Computed values

We ran PBEsol+DMFT on Co2PtTe6 (P-31m) and found that its largest lasting moment of a d shell in the paramagnet is 0.082 μB, its largest instantaneous moment of a d shell is 1.323 μB and its mass enhancement of the quasiparticles is 1.097.